Computed values

## tetragonal LaZnPO in P4/nmm
r2SCAN, of the electrons alone, at long wavelengths results
refractive index: 2.862
optical birefringence: 0.368